Computed values

Calculations on RbMnSbCl6 [No. 149] with r2SCAN+U+rVV10 yield a 5p orbital population per Sb atom (occupied states) of 1.9, a 3p orbital population per Cl atom (occupied states) of 5.6 and a centre of gravity of the occupied Cl 3p states with respect to the top of the valence band of -2.34 eV.